DFT results

r²SCAN+rVV10 gives Cu2FeGaTe4 in P-4m2 a largest atomic moment of 3.40 μB, a magnetisation of 0.00 T and a lead of parallel spins over the best other order of -310 meV per magnetic atom.

HSE06+D3 predicts that V2TiS7 in P-1 has a largest atomic moment of 1.31 μB and a magnetisation of 0.14 T.

r²SCAN+U predicts that Mn2La8Li3Sb3O24 in P-1 (remark: the magnetic order is undecided) has a largest atomic moment of 4.21 μB, a magnetisation of 0.05 T and a lead of parallel spins over the best other order of 0.0 meV per magnetic atom.

r²SCAN+rVV10 gives Mn2GeSe5 in C2221 a largest atomic moment of 4.30 μB, a magnetisation of 0.00 T and a lead of parallel spins over the best other order of -80 meV per magnetic atom.